DFT results

the study of a defect (r2SCAN, against HSE06's band edges) gives the chlorine interstitial (Clᵢ) in Al₂SiO₅ (space group #58) a mid-gap cost of interstitial Cl from its element of 0.27 eV.